Computed values

| formula | symmetry | system | functional | remark | result |
|---|---|---|---|---|---|
| Co2Pd | Immm | (100) surface, 6.5 Å film | vdW-DF | - | density of electronic states g(E) within roughly 0.2 eV on either side of the Fermi level 1.067 states/eV per atom; degree of spin polarisation around E_F -71.02 %; maximum spin magnetic moment on a single atom 1.984 μ_B |
| Nb2CrMnP2 | Pmn21 | (100) surface plane, 7.0 Å slab | AM05 | - | net spin moment 0.5 μB/atom |
| Hf2NbTi5Si8 | Pmm2 | substitutional Na impurity at the Hf site (site 1 of 2), substitution level 1/4 | r2SCAN+rVV10 | - | substitution energy E_sub 2.3 eV |
| CaPbS2 | R-3m | (11-20) surface, 4.1 Å film | DFT-PBE | - | E_vac − E_VBM 5.0 eV |
| SnGe2 | P-3m1 | - | PET-OMat-S (machine-learned potential) | - | ΔE_f 0.0 eV per atom |
| ordered Mo0.5W0.5O3 | P4mm | neutral vacancy on the O sublattice (next to 1 W), 32-atom supercell | DFT-PBE | - | total spin magnetic moment of the cell 0.001 μ_B; maximum spin magnetic moment on a single atom 0.000 μ_B |
| ordered Zr0.25Ti0.75O2 | C222 | substitutional Ta impurity at the Ti site (site 2 of 2), with 16.7% tantalum | PBEsol0 | doubtful | total spin magnetic moment of the cell 0.333 μ_B; maximum spin magnetic moment on a single atom 0.143 μ_B |
| Na3Sn | I4/mmm | (100) surface plane, 4.8 Å slab | r2SCAN+SOC | - | E_vac − E_F 2.6 eV |
| GeSiN2O | Cm | substitutional Al impurity at the Si site, with 25% aluminum | PBE+D3(BJ) | - | total spin magnetic moment of the cell 0.971 μ_B; maximum spin magnetic moment on a single atom 0.184 μ_B |
| In4Al2PSb5 | P3m1 | neutral Al antisite on the In site (site 1 of 4), vs. pure elements, 36 atoms/cell | DFT-PBEsol | - | energy of formation -0.3 eV |
| L12 scandium trialuminide | Pm-3m | (111) surface plane, 11.8 Å slab | DFT (LDA) | - | density of electronic states g(E) within roughly 0.2 eV on either side of the Fermi level 0.493 states/eV per atom |
| Ge2BiSbTe5 | Cm | (010) surface, 12.3 Å film | PET-OMat-S (machine-learned potential) | - | surface energy 0.1 J/m² |